RPBE run on SnHfSi₂O₈ (space group No. 2) (remark: doubtful: it includes the strain energy of another functional's geometry) finished: energy of mixing from SnSi3O8 and SnHf3O8 in the C2/m structure = 48.02 meV/atom